When an O atom (bonded to 3 In; to 4 In without the defect; 2.93 Å from the defect) at an O vacancy with one H 3.2 Å away (charge -1; as H on metal; the missing O was bonded to 2 In, 1 Ga and 1 Zn; the metals nearest to the vacant site are Ga at 1.5 Å, In at 1.9 Å, In at 2.1 Å, Ga at 3.7 Å and In at 3.8 Å) in amorphous In-Ga-Zn oxide (In:Ga:Zn = 4:1:1) is calculated with r2SCAN (remark: such values missed their lab check; a learned potential made the glass; it may ionize in a larger cell; metals trap two of the electrons, and in HSE06 such forms are almost never as stable as charge +1; includes a lasting rearrangement of the glass), the NQCC C_Q for ¹⁷O is 2.74 MHz and the EFG asymmetry parameter η is 0.67.
When an O vacancy with added Cl near the SiO$_2$–Si$_3$N$_4$ interface (0.2 Å into the amorphous Si3N4 from interface 1) is calculated with HSE06 (remark: one site in one model), the spin-only total magnetic moment of the supercell, charge state +1 is 0.00 μB, the closest-neighbor bond length of the Cl atom, to Si, charge state +1 is 2.178 Å and the partial charge of the chlorine atom from intrinsic atomic orbitals, charge state +1 is -0.10 e.
When I adsorbed on clean InP(110), coverage 1.4 nm⁻² (1.47 nm² cell) is calculated with r2SCAN+rVV10 (remark: from a provisional projection), the back-bond strength as mean ICOHP before modification, P–In bonds that stay intact at surface P bonding to 1 added I is -4.80 eV and the back-bond strength as mean ICOHP after modification, intact P–In bonds of surface P bonded to 1 added I is -4.10 eV.
When the reaction O-H* + ZrCp(NMe2)3 → O-Zr(C5H5)(NMe2)2* + HNMe2 (first ligand exchange) on Si(100)-2×1 slab with one OH on every dimer atom on one side of the row and one H on every dimer atom on the other (1.18 nm² cell) is calculated with transition-state theory on rev-vdW-DF2//r2SCAN+rVV10 (remark: r2SCAN+rVV10 missed its lab check on barriers; a barrierless path may exist; the saddle may be that of another motion), the lg(k/s⁻¹) from an intermediate at 100 °C is 11.3, the lg(k/s⁻¹) from an intermediate at 200 °C is 11.6, the lg(k/s⁻¹) from an intermediate at 300 °C is 11.8 and the lg(k/s⁻¹) from an intermediate at 400 °C is 11.9.
When a Ga dangling bond (backed by three As) with added H near the interface of Al2O3 on In0.5Ga0.5As(110) (1.1 Å into the In0.5Ga0.5As from interface 1, the upper (110) face of In0.5Ga0.5As against Al2O3) is calculated with r2SCAN (remark: one site in one model; a lower structure may be missing; not checked against measurements), the binding energy of H relative to a free H atom (positive if bound), charge state 0 before and after binding is 2.98 eV, the hydrogen binding energy referenced to the free atom (Fermi energy at the In$_{0.5}$Ga$_{0.5}$As valence-band maximum, positive if favourable) is 2.26 eV, the E$_{bind}$(H) (isolated-atom reference, exothermic positive, E$_F$ at midgap of In$_{0.5}$Ga$_{0.5}$As) is 2.35 eV and the H binding energy relative to the gas-phase atom (positive when bound, electron chemical potential at the In$_{0.5}$Ga$_{0.5}$As CBM) is 2.45 eV.
We ran LAK on r2SCAN geometries on an O atom (neighbours Ga at 1.86 Å (which has 4 O), Ga at 1.86 Å (3 O), Zn at 2.01 Å (4 O); 2.89 Å from the defect) at an O vacancy holding one H (charge 0; as H on metal; the missing O was bonded to 2 Ga and 1 Zn; nearest metals Ga at 1.8 Å, Ga at 1.8 Å, Ga at 3.5 Å, Zn at 3.6 Å and Zn at 3.6 Å) in amorphous Ga-Zn oxide (Ga:Zn = 1:1) (remark: not checked against measurements; a learned potential made the glass; this form is never the stable one in HSE06) and found that its ¹⁷O isotropic hyperfine coupling constant is -87.0 MHz, its principal ¹⁷O HFCC (smallest in magnitude) is -74.0 MHz, its ¹⁷O hyperfine principal value (intermediate in magnitude) is -74.0 MHz and its principal ¹⁷O hyperfine coupling constant of largest magnitude is -113 MHz.
We ran harmonic transition-state theory on RPBE//rev-vdW-DF2 on the elementary step *Hf(NH$_2$)F$_2$ → *Hf(HF)(NH)F on the Hf/N-terminated (100) surface of HfN (remark: no saddle, and the path may rise further) and found that its log10(k$_f$/s⁻¹) at 200 °C is -16.1, its log10(k$_f$/s⁻¹) at 300 °C is -10.8, its log10(k$_f$/s⁻¹) at 400 °C is -7.1 and its log10(k_−1/s⁻¹), reverse step, T = 300 °C is 6.9.
When Pca2₁ ZrO$_2$ with 6.25% Nd on cation sites, compensated by vacancies on 1.56% of O sites ((111) film at +2% biaxial strain, one quasi-random Zr30Nd2O63 cell, lowest unconstrained path found for polarization reversal in 32 formula units) is calculated with HSE06 on r2SCAN+rVV10 geometries (remark: the saddle is unconfirmed; 4f levels left out), the calculated energy band gap (at the transition state) is 4.9 eV.
We ran HSE06 on r2SCAN geometries on the 3C polytype of SiC (F-43m) with vanadium substituting for 6.25% of the silicon at a dopant density of 3.0×10²¹ cm⁻³ (periodic array of neutral dopants, at the undoped r2SCAN lattice, site symmetry -42m, no spin-orbit coupling) (remark: not checked against measurements; another form is close in energy, and other methods may prefer it) and found that its total magnetic moment per dopant is 1 μB, its local magnetization on V is 1.00 μB and its moment carried by the atoms neighbouring vanadium is -0.09 μB.
We ran LAK on r2SCAN geometries on a Zn atom (bonded to 4 O; 3.85 Å from the defect) at an O vacancy holding two H (charge +2; as one H on metal and a hydroxyl; the missing O was bonded to 3 Ga; nearest metals Ga at 1.9 Å, Ga at 2.0 Å, Ga at 2.1 Å, Zn at 3.0 Å and Ga at 3.1 Å) in amorphous oxide of Ga and Zn in the atomic ratio 5:1 (remark: such values missed their lab check; a learned potential made the glass; the sign means little, as η is near 1) and found that its ⁶⁷Zn quadrupole coupling C_Q (eQV_zz/h) is -22.2 MHz.
When an O atom (bonded to 1 Ga and 2 Zn; to 1 Ga and 3 Zn without the defect; 2.79 Å from the defect) at an O vacancy with one H 3.9 Å away (charge -1; as H on metal; the missing O was bonded to 4 Zn; the metals nearest to the vacant site are Zn at 1.6 Å, Zn at 1.8 Å, Zn at 1.9 Å, Zn at 2.1 Å and Zn at 2.9 Å) in amorphous Ga-Zn oxide (Ga:Zn = 1:2) is calculated with LAK on r2SCAN geometries (remark: such values missed their lab check; a learned potential made the glass; it may ionize in a larger cell; metals trap two of the electrons, and in HSE06 such forms are almost never as stable as charge +1), the NQCC C_Q for ¹⁷O is 4.00 MHz.
We ran CCSD(T)//ωB97X-D3(BJ) on the gas-phase dissociative ionization e⁻ + NbF4(NHMe) → NbF4 + NHMe⁺ (rearranged) + 2 e⁻ (remark: not checked against measurements) and found that its thermochemical threshold E$_{th}$(0 K) is 9.38 eV.
When the reaction Pt(CH3)3(Cp)* + O* → Pt(CH3)3* + cyclo[CH(O)CHCHCHCH]* on Pt(111) is calculated with rev-vdW-DF2 (remark: this method missed its lab check; only an estimate, as no saddle converged), the activation energy relative to the separately adsorbed reactants is 0.58 eV.
We ran optB88-vdW//rev-vdW-DF2 on the surface step Si$_3$H$_8$* → SiH$_3$SiH$_2$* + SiH$_3$* on Si-terminated tetragonal WSi$_2$(112) with a preadsorbed Br coverage of 6.4 nm⁻² (1.24 nm² cell) (remark: the same calculation in rev-vdW-DF2 missed its lab check on clean surfaces' barriers; the surface itself rearranges; the layer has a lower arrangement that the search missed; the layer rearranges into a higher form than its reference, and a lower one may exist; DFT didn't follow the whole path) and found that its forward activation barrier from the adsorbed reactant is 1.77 eV.
We ran optB86b-vdW on r2SCAN geometries on Au diffusion by exchange with a vacancy in Al$_3$Ni$_2$ (P$\bar{3}$m1, trigonal) (on Ni's site, paired with a vacancy of Ni) (remark: not checked against measurements) and found that its impurity–vacancy binding energy (positive if attractive) is 0.14 eV.
When the gas-phase ligand exchange Mo(CH2CHCH2)Cp(CO)2 + Al(CH3)3 → Mo(CH3)Cp(CO)2 + Al(CH2CHCH2)(CH3)2 is calculated with PW6B95-D3(BJ)//ωB97X-D3(BJ) (remark: not checked against measurements), the ΔH$_{rxn}$ at 298 K is 152.6 kJ mol⁻¹.
When an O atom (bonded to 1 In and 2 Zn; 3.06 Å from the defect) at an O vacancy holding one H (charge +1; as H on metal; the missing O was bonded to 2 In, 1 Ga and 1 Zn; nearest metals In at 2.0 Å, Zn at 2.1 Å, In at 2.4 Å, Ga at 3.0 Å and Ga at 3.3 Å) in amorphous In-Ga-Zn oxide (In:Ga:Zn = 1:3:2) is calculated with r2SCAN (remark: such values missed their lab check; a learned potential made the glass), the NQCC C_Q for ¹⁷O is 5.93 MHz and the EFG asymmetry parameter η is 0.53.
We ran r2SCAN-D4//ωB97X-D3(BJ) on the entrance-channel complex of the gas-phase Nb(NH$_2$)$_2$Cl$_3$ + NH$_3$ → Nb(NH$_2$)$_3$Cl$_2$ + HCl protolysis (singlet) (remark: not checked against measurements) and found that its H(298 K) − ΣH(free reactants, 298 K) is -91.7 kJ mol⁻¹.
We ran rev-vdW-DF2 on the reaction Ir(hfac)(CO)2* → Ir(hfac)(CO)* + CO* on Ir(211) precovered with 2.2 Si per nm² (1.82 nm² cell, hfac: hexafluoroacetylacetonate) (remark: this method missed its lab check on clean surfaces' barriers) and found that its forward activation barrier from the adsorbed reactant is 0.06 eV and its apparent activation barrier, referenced to the gas-phase reactant is -3.36 eV.
We ran rev-vdW-DF2 on the reaction AlCl2* → AlCl* + Cl* on Al-terminated D023-ZrAl3(110) (remark: this method missed its lab check) and found that its forward activation barrier from the adsorbed reactant is 0.26 eV.
We ran HSE06 ΔSCF on r2SCAN+rVV10 geometries on an O atom (in C6H14O3V; bonded to V; accepting an H bond from O) of the adsorbed product of the step O-H* + VO(OiPr)3 → O-VO(OiPr)2* + iPrOH on (0001)-oriented α-Al$_2$O$_3$ with its surface hydroxylated to 15.3 bridging OH per nm² (coverage 0.73 per nm²) (remark: not checked against measurements; the product may have lower forms; less sure, as electrons probably drifted into a level that the hole pulls down) and found that its core-level O 1s binding-energy shift (relative to O bonded to V in gaseous VO(OiPr)3) is -1.16 eV.
When Si$_\text{Hf}$-W$_\text{Hf}$ in monoclinic hafnium oxide (P2$_1$/c, monoclinic) (net spin 1 μB at charge +1 and 2 μB at charge 0, in a metastable form at charge +1) is calculated with HISS (remark: the host also self-traps holes; such barriers missed their lab check, and real ones can be far lower), the E$_b$ (Marcus), hole capture, q = 0 is 1.94 eV.
When a C atom (in C2H6Al; bonded to 3 H and Al; C-Al 1.95 Å) of the adsorbed product of the step O-H* + AlMe3 → O-AlMe2* + CH4 on O-terminated TiN(111) (1 ML of O on the sites of the next N layer, with H on one third of the O atoms) (coverage 1.08 per nm²) is calculated with r2SCAN+rVV10 (remark: an idealized termination; the product may have lower forms), the d_C-H is 1.09 Å and the vertical offset Δz from the highest non-H atom of the pre-adsorption surface is 2.5 Å.
When the solute Mg on the (100) surface of Cu (copper) (Fm$\bar{3}$m, cubic) (unreconstructed, with the step along [011], on the vicinal (9 -1 1) surface with terraces 11.4 Å wide, one Mg per 7.6 Å of step) is calculated with r2SCAN+rVV10 on rescaled PBEsol geometries (remark: this method missed its lab check; the binding is too near zero to tell its sign), the step-edge binding energy E$_b$ (most favourable terrace site to most favourable step site, positive for attraction to the step) is -0.01 eV, the change in step formation energy per unit length when Mg moves from a terrace site to a step site is 1 meV/Å, the log₁₀(θ$_{step}$/θ$_{terrace}$) for the most favorable step and terrace sites in the dilute Boltzmann limit at 25 °C is -0.2, the log₁₀(θ$_{step}$/θ$_{terrace}$) for the most favorable step and terrace sites in the dilute Boltzmann limit at 200 °C is -0.1 and the log₁₀(θ$_{step}$/θ$_{terrace}$) for the most favorable step and terrace sites in the dilute Boltzmann limit at 400 °C is -0.1.